DFT results

CsHTe (P21/m, monoclinic) was studied in hybrid DFT (HSE06), where its mean distance from Cs to its 3 nearest neighbours equals 3.479 Å.